DFT results

crystal; symmetry; method; calculated band gap [eV]
sodium lead chloride NaPbCl₃; R3̄; HSE06; 4.47
Cs2AsCl5; I4mm; r²SCAN+rVV10; 3.34
BiBrCl₂; Cmcm; HSE06; 2.49
KO₇P₂Sc; R3; r2SCAN; 5.50